Simulation summary

the [Sn(H$_{3}$SiO$_{4}$)(OH)$_{3}$(H$_{2}$O)$_{2}$] species in an aqueous medium (octahedral, singlet, ligand bound by 1 O, protonated at O ×3; ligand, in any protonation state: silicate) was studied in B3LYP-D4/C-PCM with 12 explicit outer waters, where its mean bond length from Sn to the ligand's O equals 2.025 Å, its mean bond length from Sn to hydroxide equals 2.043 Å, its mean bond length from Sn to water equals 2.212 Å, its number of hydrogen bonds donated to the outer waters equals 7 and its number of hydrogen bonds accepted from the outer waters equals 6.
aqueous [Sn(H3SiO4)(H2O)3]⁺ (seesaw, singlet, ligand bound by 1 O, protonated at O ×3; ligand, in any protonation state: silicate) was studied in B3LYP-D4/C-PCM with 12 explicit outer waters, where its mean bond length from Sn to the ligand's O equals 2.057 Å, its mean bond length from Sn to water equals 2.455 Å, its number of hydrogen bonds donated to the outer waters equals 9 and its number of hydrogen bonds accepted from the outer waters equals 4.